Calculated properties

| crystal | space group | functional | result |
|---|---|---|---|
| AuGa2Mg6 | Immm, #71 | r²SCAN | gold 5d occupation number per atom 9.8; barycentre of the filled part of the Au 5d band referenced to the Fermi energy -5.15 eV; gallium 4s occupation number per atom 1.7; barycentre of the filled part of the Ga 4s band referenced to the Fermi energy -6.31 eV; gallium 4p occupation number per atom 3.8; barycentre of the filled part of the Ga 4p band referenced to the Fermi energy -1.87 eV |
| Ac2Cs3NpTe6 | C2/m, #12 | r²SCAN+rVV10 | neptunium 5f occupation number per atom 4.2; neptunium 5f band centre (filled states only, valence band top at zero) -0.44 eV; tellurium 5s occupation number per atom 1.7; tellurium 5s band centre (filled states only, valence band top at zero) -10.26 eV; tellurium 5p occupation number per atom 4.7; tellurium 5p band centre (filled states only, valence band top at zero) -1.75 eV |